Within PBEsol on HSE06 geometries, the (Ca$_{Hf}$–Cu$_{i}$) defect complex in monoclinic HfO$_{2}$ (space group P2$_{1}$/c) (charge +2, spin 1/2, about C1 symmetry, nucleus: Hf with 7 O at 2.07 to 2.18 Å, 2.07 Å from the atom with the most spin) is found to have a net spin within the atom's Voronoi cell of -0.012 electrons. Ni$_{Si}$ in 3C-CSi (3C polytype, charge +1, spin 1/2, about C3v symmetry, nucleus: C with 3 Si at 1.88 Å and 1 Ni at 1.93 Å, 1.93 Å from the atom with the most spin) was studied in r²SCAN on HSE06 geometries, where its net spin within the atom's Voronoi cell equals 0.261 electrons. The (Te$_{As}$–V$_{Ga}$) defect complex in zinc-blende AsGa (charge -1, spin 1/2, about Cs symmetry, nucleus: Ga with 4 As at 2.45 to 2.48 Å, 2.45 Å from the atom with the most spin, mean of 2 alike) was studied in DD-PBE0 on HSE06 geometries (remark: sensitive to the k-mesh), where its net spin within the atom's Voronoi cell equals 0.019 electrons. The (F$_{O}$–Ti$_{Hf}$) defect complex in ordered Hf$_{0.5}$Zr$_{0.5}$O$_{2}$ (space group Pc) (polar orthorhombic phase, Hf and Zr in alternate (001) planes, charge 0, spin 1/2, on the O site with 2 Hf and 1 Zr at a mean 2.11 Å, about C1 symmetry, nucleus: Ti with 6 O at 2.02 to 2.43 Å and 1 F at 2.15 Å, part of the defect and with the most spin) was studied in DD-PBE0 on HSE06 geometries, where its net spin within the atom's Voronoi cell equals 0.901 electrons. Sc$_{La}$ in hexagonal La$_{2}$O$_{3}$ (charge -1, spin 1/2, about Cs symmetry, nucleus: La with 7 O at 2.36 to 2.87 Å, 3.8 Å from the atom with the most spin, mean of 2 alike) was studied in r²SCAN on HSE06 geometries (remark: the cell is far too small for this state), where its net spin within the atom's Voronoi cell equals 0.062 electrons. Within r²SCAN on HSE06 geometries, Pt$_{Si}$ in zinc-blende Si$_{0.5}$Ge$_{0.5}$ (an ordered alloy, charge +1, spin 1/2, about C3v symmetry, nucleus: Ge with 4 Si at 2.40 Å, 6.01 Å from the atom with the most spin, mean of 3 alike) (remark: sensitive to the k-mesh) is found to have a net spin within the atom's Voronoi cell of 0.027 electrons.